Calculated properties

- Sr5InGe2 (strontium indium germanide) in Fmmm, #69, aluminum replacing indium (AlIn), 1 in 4: PBEsol substitutional energy 0.83 eV
- beta-TeO3, beryllium replacing tellurium (BeTe), 1 in 8: TM substitutional energy 4.49 eV